DFT results

crystal	symmetry	case	functional	remark	result
W3Ge2Si4	I4/mmm	+2.25% biaxial strain in the (001) plane	DFT-r2SCAN	-	DOS within ~0.2 eV of E_F 0.096 states/eV per atom
Nb2O5 (niobium pentoxide)	P21/m	+2.4% uniaxial strain along [100]	PBE+D3(BJ)	doubtful	directionally averaged hole effective mass (harmonic mean) 2.299 mₑ
Ba2LaSbO6	R-3	+0.75% shear strain between [1-100] and [11-20]	DFT-r2SCAN	doubtful	electron effective mass m* 0.65 mₑ
Au2PdIn3Sn6 intermetallic	Cm	-1.5% biaxial strain in the (100) plane	DFT-PBEsol	-	a 24.17 Å; lattice parameter b 4.281 Å; length of lattice vector c 5.717 Å; theoretical density 8.743 g/cm³; mean nearest-neighbour (NN) spacing 2.791 Å; distance from gold to the closest atom in its first coordination shell 2.798 Å